| Crystal | Space group | Functional | Result |
|---|---|---|---|
| AmK₃O₆Ra₂ | C2/m, monoclinic | DFT (r2SCAN) | mean net atomic charge of K from Bader analysis 0.82 e; mean net atomic charge of Ra from Bader analysis 1.56 e; mean net atomic charge of Am from Bader analysis 2.35 e; mean net atomic charge of O from Bader analysis -1.32 e |
| SrBi(CO3)2 | C2/c | DFT (r2SCAN) | O 2p orbital occupancy per atom 4.7; band center ε_2p − EF of occupied O states -5.44 eV |
| Br₆PbPt | C2/c, monoclinic | r2SCAN+rVV10 | n-type DOS effective mass 2.2 m_e; CB effective density of states at 300 K 8e+19 cm⁻³; gap to the next-higher conduction band 0.02 eV; hole effective mass 5.0 m_e; mdh* 9.4 m_e; NV (300 K) 7.3e+20 cm⁻³ |
| V(PO4)(OH) | P-1 | r2SCAN+U | V 3d orbital occupancy per atom 2.9; band center ε_3d − E_VBM of occupied V states -3.53 eV; H 1s orbital occupancy per atom 0.3; band center ε_1s − E_VBM of occupied H states -6.70 eV; P 3p orbital occupancy per atom 1.0; band center ε_3p − E_VBM of occupied P states -6.10 eV |
| Ag₂F₆NiPd | P1̄, triclinic | r2SCAN+U | Curie–Weiss temperature 8.4 K |
| La2MgIr2 | C2/c | DFT (r2SCAN) | absorption cross section per unit volume of a small sphere in water from 400 to 700 nm 13 μm²/μm³; absorption cross section per unit volume of a small sphere in water from 700 to 1350 nm 4.9 μm²/μm³ |
| C4H4Li2O6 | P21/c | r2SCAN+rVV10 | hole effective mass at 10° from the normal to the bc plane 4.7 m_e; b-axis hole mass mh,b 8.3 m_e; hole band mass in a direction inclined at 10° to [001] 17 m_e |
| AlMgRhTi | F4̄3m, cubic | DFT (r2SCAN) | slope of Eg versus pressure 14.7 meV/GPa; calculated band gap volume deformation potential -2.07 eV; calculated rate of change of the minimum vertical gap with the natural logarithm of volume -2.03 eV; bulk modulus −V(∂P/∂V) 140 GPa |
| Bi₄F₁₃Tl | I4̄, tetragonal | DFT (r2SCAN) | Tl 6s orbital occupancy per atom 1.9; band center ε_6s − E_VBM of occupied Tl states -1.25 eV; Tl 6p orbital occupancy per atom 0.4; band center ε_6p − E_VBM of occupied Tl states -3.40 eV; Bi 6s orbital occupancy per atom 1.9; band center ε_6s − E_VBM of occupied Bi states -7.64 eV |
| BaCeK₂S₄ | Imma, orthorhombic | r2SCAN+rVV10 | band center ε_4f − E_VBM of occupied Ce states -0.69 eV; S 3p orbital occupancy per atom 5.0; band center ε_3p − E_VBM of occupied S states -1.13 eV |
| AlRu₅Sc₆ | Immm, orthorhombic | DFT (r2SCAN) | formation enthalpy -0.6 eV per atom |
| C₂TiV₃Zn₂ | P3m1, trigonal | DFT (r2SCAN) | Ti-3d N(EF) per eV per Ti atom 1.06; V-3d N(EF) per eV per V atom 1.11; Zn-3d N(EF) per eV per Zn atom 0.025; C-2p N(EF) per eV per C atom 0.055 |
| CrFr₃H₆ | Fm3̄m, cubic | r2SCAN shifted to the HSE06 gap | direct-transition absorption onset at α = 10 × 10⁴ cm⁻¹ 5.41 eV; α_dir(589 nm) 0.00 per μm; limiting efficiency of a 0.5-micrometre-thick solar cell based on the direct absorption spectrum 0.0 % |
| HgNp₃Rb₃S₈ | C2/m, monoclinic | r2SCAN+rVV10 | average Bader volume per Rb atom 28.4 Å³; average Bader volume per Hg atom 23.1 Å³; average Bader volume per Np atom 19.9 Å³; average Bader volume per S atom 32.3 Å³ |
| ClFeHO | P2₁/c, monoclinic | r2SCAN+U+rVV10 shifted to the HSE06 gap | index of refraction at 589 nm almost perpendicular to the ab-plane 1.81; refractive index along the b axis at 589 nm 1.82; 589 nm refractive index along an indicatrix axis inclined at 6° to a 1.85 |
| Cl₄CoSr | I4₁/a, tetragonal | r2SCAN+U+rVV10 shifted to the HSE06 gap | ordinary-ray index of refraction at a wavelength of 589 nm 1.79; nc(589 nm) 1.77 |